Calculated properties

GGA-PBEsol gives interstitial F at the (211) twin boundary in θ-CuAl2 (one solute atom per 0.74 nm²) (remark: not checked against measurements) a ΔW_sep per solute atom (Rice-Wang), as-cleaved solute site, negative for embrittlement of -0.89 eV. r²SCAN predicts that an O atom (bonded to 2 In and 2 Zn; to 2 In and 1 Zn without the defect; 3.44 Å from the defect) at an O vacancy holding one H (charge +1; as H on metal; the missing O was bonded to 3 In and 1 Zn; nearest metals In at 2.0 Å, In at 2.3 Å, In at 2.5 Å, Zn at 2.6 Å and Zn at 2.6 Å) in a-InZnO (In:Zn = 1:1) (remark: such values missed their lab check; a learned potential made the glass) has a ¹⁷O quadrupolar coupling constant C_Q of -2.24 MHz and a quadrupole asymmetry parameter η of 0.76. RPBE//rev-vdW-DF2 gives the reaction EtCpH* → (EtCp)* + H* on Rh(211) (EtCpH: 1-ethylcyclopentadiene) (remark: not checked against measurements) a reaction energy for separately adsorbed reactants and products of -0.23 eV. scalar-relativistic r²SCAN gives an isolated neutral Cr–Ta atom pair (lowest electronic state found, classical scattering by the repulsive part of the potential, Cr striking Ta at rest, by laboratory energy) (remark: not checked against measurements) a stopping cross section due to elastic nuclear collisions at 129 eV of 169 eV Å², a stopping cross section due to elastic nuclear collisions at 386 eV of 339 eV Å², a stopping cross section due to elastic nuclear collisions at 1287 eV of 665 eV Å² and a stopping cross section due to elastic nuclear collisions at 3862 eV of 1090 eV Å². r²SCAN+rVV10 predicts that Lu-doped layered hexagonal AlN (33.3% of cation sites, layers held flat) (clamped to the wurtzite phase's (0001) plane at -2% biaxial strain, one quasi-random Al32Lu16N48 cell) (remark: not checked against measurements) has an energy difference from the wurtzite film, E − E_film(wurtzite) of 458.1 meV per formula unit. r²SCAN predicts that a substitutional Ag impurity at the Si site (Ag_Si) in β-Si3N4 (remark: this charge state isn't settled) has a QTAIM charge of the Ag atom with the defect in the 0 charge state of 0.95 e and a QTAIM charge of the Ag atom with the defect in the -1 charge state of 0.88 e. PBEsol on HSE06 geometries gives interstitial H (charge -1; 0.7 Å into the Si from the interface; nearest its centre are H at 0.0 Å, Si at 1.6 Å and Si at 2.7 Å) in a stack of Si4O5N2/Si(001) interface (remark: atoms' shifts narrowly missed their lab check; one small model of the interface) a Si 2p ΔBE due to the defect (initial state, single atom, r = 1.6 Å from the defect centre) of -0.55 eV, an initial-state Si 2p BE shift due to the defect for the atom with the lower of 2 distinct values 2.7 Å from its center of -0.65 eV, an initial-state Si 2p core-electron binding energy shift (ΔCEBE) induced by the defect on one atom lying 2.7 Å from its centre, the higher in value of 2 classes at that radius of -0.55 eV, an O 1s ΔBE due to the defect (initial state, single atom, r = 2.7 Å from the defect centre) of -0.32 eV, an O 1s ΔBE due to the defect (initial state, single atom, r = 2.9 Å from the defect centre) of -0.39 eV and a Si 2p ΔBE due to the defect (initial state, single atom, r = 2.9 Å from the defect centre) of -0.38 eV. r²SCAN gives an O atom (bonded to 3 In and 1 Ga; 2.70 Å from the defect) at an O vacancy (charge +2; the missing O was bonded to 1 In, 1 Ga and 2 Zn; nearest metals Zn at 2.1 Å, In at 2.2 Å, Zn at 2.3 Å, Ga at 2.6 Å and Ga at 3.6 Å) in amorphous InGaZnO4 quenched at 3 K/ps (remark: such values missed their lab check; a learned potential made the glass; includes a lasting rearrangement of the glass) a ¹⁷O quadrupolar coupling constant C_Q of -3.57 MHz and a quadrupole asymmetry parameter η of 0.69. harmonic transition-state theory on RPBE//rev-vdW-DF2 gives CF3C(O)2CHC(CF3)O* → CF2C(O)CHC(CF3)(O)O* + F* on Cu(111) a log10 k_fwd (s⁻¹) at 200 °C of 1.4, a log10 k_fwd (s⁻¹) at 300 °C of 3.5, a log10 k_fwd (s⁻¹) at 400 °C of 4.9 and a lg(k_rev/s⁻¹) at 300 °C, site-normalised, unit coverages of 10.9. ωB97M-V//ωB97X-D3(BJ) predicts that H⁻ production by DEA to gas-phase SiHFBr with SiFBr as the neutral fragment (remark: not checked against measurements) has a reaction threshold energy from thermochemistry at 0 K of 0.97 eV. transition-state theory on r²SCAN+rVV10 gives the reaction O-H* + Ru(EtCp)2 → O-Ru(EtCp)* + EtCpH (Ru(EtCp)2 = bis(ethylcyclopentadienyl)ruthenium) at a full inhibitor layer of aniline (bound by aniline + OH* → C6H6N* + H2O; 3.9 per nm²), less one molecule per cell, on amorphous Ta2O5 with 4.7 OH/nm² (1.27 nm² cell, gas at 10 Pa) (remark: not checked against measurements; from a constrained structure, not a true saddle; one patch of a glass that a learned potential made; the slab has a lower form; with estimated vibrations) a log10 of the reverse rate constant in s⁻¹ at 250 °C of 12.4. ωB97M-V//ωB97X-D3(BJ) predicts that the reaction NiOF(g) + e⁻ → NiF⁻(g) + O(g) (remark: not checked against measurements; unsure, as CCSD(T) disagrees; a ground state's spin is unsure; an electronic state is unsure) has a reaction threshold energy from thermochemistry at 0 K of 2.24 eV. r²SCAN predicts that brittle cleavage along a (111) sheet of Ge solutes occupying Si lattice sites in Si (No. 227) (1.95 Ge per nm² or 1 per 4 primitive cells of the plane, neutral cell, cut between atomic planes 2.36 Å apart) has a maximum local magnetic moment at a rigid opening of 1.4 Å of 0.12 μB, a maximum local magnetic moment at a rigid opening of 2.2 Å of 0.29 μB and a max. atomic magnetic moment (rigid cleavage, fully separated) of 0.31 μB. r²SCAN predicts that the Σ17 (410)[001] symmetric tilt grain boundary in rutile TiO2 (remark: from thin grains and few k-points, so it can be tenths of an eV off; the two grains' band edges are offset, which narrows the gap; may depend on the cell's size) has an E_HO − E_VBM(bulk) of -0.15 eV and a lowest empty level relative to the bottom of the bulk conduction band of 0.08 eV. r²SCAN+rVV10 predicts that Zr single atom on defective free-standing 1H-MoS2 monolayer with a four-atom vacancy (1 Mo + 3 neighbouring S) cut from the upper side (where it lands from above) (remark: this method missed its lab check) has a z − z_mid, with z_mid the mid-plane of the sheet of -0.10 Å. r²SCAN+rVV10 gives the reaction Hf(NMe2)4 → Hf(NMe2)3* + NMe2* (Hf(NMe2)4 = tetrakis(dimethylamido)hafnium) at a full inhibitor layer of bis(dimethylamino)dimethylsilane (bound by SiMe2(NMe2)2 → SiC4H12N* + C2H6N*; 1.3 per nm²) on clean TiSi2(001) with the C54 structure (1.57 nm² cell) (remark: the inhibitors move aside, over an unknown barrier; the slab has a lower form) a d(Hf–N) of the reacting pair at the TS of 3.21 Å and a d(N–Ti) of the reacting pair at the TS of 3.46 Å.